## BeOsW [Pnma]
DFT-r2SCAN results
average volume per atom: 12.6 A^3/atom

## Sc$_{4}$Sn$_{3}$ [I$\bar{4}$3d]
DFT-r2SCAN results
average volume per atom: 23.9 A^3/atom